Computed values

Crystal & Theory & Remark & Computed E$_g$,ins [eV] \\
\hline
a-Zr$_{0.8}$Hf$_{0.2}$O$_2$/SiGe stack & dielectric-dependent PBE0 & a learned potential made the glass; this method failed its lab check & 5.524 \\
a-Y$_{0.6}$Ge$_{0.4}$O$_{1.7}$/GaN stack & dielectric-dependent PBE0 & a learned potential made the glass & 5.760 \\